hydroxyl-terminated monoclinic HfO2 (-111) (terminal OH: 2.3 nm⁻², bridging OH: 2.3 nm⁻², H2O: 2.3 nm⁻²), F atom (bonded to Mo; one of 2 alike) of intact adsorbed MoF6, areal coverage of 0.76 per square nanometer by r2SCAN on r2SCAN+rVV10 geometries (remark: a bond of the surface opens; less sure, as electrons probably drifted into a level that the hole pulls down) -> final-state partial charge on F from Bader analysis, including the charge of the core hole 0.05 e, gain in QTAIM electron population of the adsorbate due to the core hole (exaggerates the charge transfer) 0.40